DFT results

InGaZnO₄ in the amorphous phase, O atom (bonded to 1 In and 3 Zn; 2.57 Å from the defect) at an O vacancy holding two H (charge 0; as two H on metals; the missing O was bonded to 2 In, 1 Ga and 1 Zn; nearest metals Ga at 2.1 Å, In at 2.2 Å, Zn at 2.3 Å, In at 2.5 Å and Zn at 3.2 Å) / LAK on r2SCAN geometries (remark: such values missed their lab check; a learned potential made the glass) / ¹⁷O NMR quadrupolar coupling parameter C_Q: -2.57 MHz